r²SCAN run on AlCTa2 (space group P63/mmc), diffusion of interstitial Fe finished: m_Fe at the TS = 2.02 μB, relaxation volume at the saddle point = 9.9 Å^3, d_min(Fe-Al) at the TS = 2.25 Å, d_min(Fe-Ta) at the TS = 2.49 Å